Calculated properties

1. zinc blende gallium monoarsenide (space group F-43m), vacancy-beryllium pair (V(As)–Be(Ga)), charge +1, spin 1/2, about Cs symmetry, nucleus: As with 4 Ga at 2.45 to 2.46 Å, 6.19 Å from the atom with the most spin: HSE06 (remark: this charge is never the stable one; the isotropic part lacks core polarization; in a test radical the isotropic part was over 25% off the all-electron value) principal HFCC A(⁷⁵As), smallest in magnitude 24.8 MHz, ⁷⁵As principal hyperfine coupling constant of intermediate magnitude 25.7 MHz, arsenic-75 hyperfine tensor eigenvalue with the largest absolute value 38.3 MHz